At the GGA-PBE level, BiScO3 (P4mm) (at 12 GPa) shows a computed direct band gap of 2.139 eV.